## CuZn(110)/MgO(110) (rock salt type)
r²SCAN+rVV10 results
remark: this method failed a lab check: a work of adhesion's change between two substrates
separation work: 1.80 J m⁻²
work of adhesion W_ad (at most 2γ_metal): 1.80 J m⁻²
Young contact angle θ_Y: 83 deg

## Ti(0001)/TiSi-terminated Ti₅Si₃(10−11) (Mn5Si3 type)
r²SCAN+rVV10 results
separation work: 3.96 J m⁻²
work of adhesion W_ad (at most 2γ_metal): 3.96 J m⁻²
Young contact angle θ_Y: 50 deg
vertical distance across the interface: 1.61 Å

## P21/c As2Se3(010) on Pm-3m Sr3BiN(110)
r²SCAN+rVV10 results
ideal work of separation (W_sep): 0.95 J m⁻²
shortest distance across the interface: 1.75 Å
interface dipole potential: 2.25 eV

## YRh₂(111) with a FeSn₂(110) overlayer
r²SCAN+rVV10 results
ideal work of separation (W_sep): 3.45 J m⁻²
shortest distance across the interface: 2.47 Å
work function of FeSn₂ minus that of YRh₂: 1.14 eV

## P63mc CdS(10-10) on I4/mmm Nd2O2Te(101)
r²SCAN+rVV10 results
ideal work of separation (W_sep): 1.03 J m⁻²
shortest distance across the interface: 2.22 Å
interface dipole potential: 1.96 eV

## Au(111)/BaO-terminated BaSnO₃(001) (cubic perovskite type)
r²SCAN+rVV10 results
remark: this method failed a lab check: a work of adhesion's change between two substrates
separation work: 0.66 J m⁻²
work of adhesion W_ad (at most 2γ_metal): 0.66 J m⁻²
Young contact angle θ_Y: 117 deg

## AgMg(110)/C(110) (diamond structure)
r²SCAN+rVV10 results
remark: this method failed its lab check
separation work: 2.54 J m⁻²
work of adhesion W_ad (at most 2γ_metal): 2.18 J m⁻²
Young contact angle θ_Y: 0 deg

## Im-3m Ta(100) on Fm-3m NaBr(100)
r²SCAN+rVV10 results
remark: this method failed a lab check: work of separation
ideal work of separation (W_sep): 0.47 J m⁻²

## c-BN(110) with a Ba₃GeO(010) overlayer
r²SCAN+rVV10 results
ideal work of separation (W_sep): 1.12 J m⁻²
shortest distance across the interface: 1.41 Å
interface dipole potential: -2.34 eV

## Pna21 MgSiN2(010) on P63mc CdSe(11-20)
r²SCAN+rVV10 results
ideal work of separation (W_sep): 0.79 J m⁻²
shortest distance across the interface: 2.31 Å
interface dipole potential: -0.96 eV

## Pd(001)/RuO₂(100) (rutile type)
r²SCAN+rVV10 results
separation work: 1.94 J m⁻²
work of adhesion W_ad (at most 2γ_metal): 1.94 J m⁻²
Young contact angle θ_Y: 94 deg
vertical distance across the interface: 1.52 Å

## MnPt(110) with a ZrRu(110) overlayer
r²SCAN+rVV10 results
ideal work of separation (W_sep): 4.17 J m⁻²
shortest distance across the interface: 2.69 Å
work function of ZrRu minus that of MnPt: -0.25 eV

## Cmcm AgCuS(110) on I-42d CuInS2(110)
r²SCAN+rVV10 results
ideal work of separation (W_sep): 0.61 J m⁻²
shortest distance across the interface: 2.21 Å
interface dipole potential: -0.23 eV

## Fm-3m PbS(100) on I-42d CdSnAs2(100)
r²SCAN+rVV10 results
ideal work of separation (W_sep): 0.27 J m⁻²
shortest distance across the interface: 3.04 Å
interface dipole potential: 0.28 eV

## Co(0001)/SnO₂(100) (rutile type)
r²SCAN+rVV10 results
remark: the interface didn't stay intact; this method failed a lab check: a work of adhesion's change between two substrates
separation work: 1.92 J m⁻²
work of adhesion W_ad (at most 2γ_metal): 1.92 J m⁻²
Young contact angle θ_Y: 104 deg

## In₄Se₃(100) with a Th(100) overlayer
r²SCAN+rVV10 results
remark: this method failed a lab check: work of separation
ideal work of separation (W_sep): 2.27 J m⁻²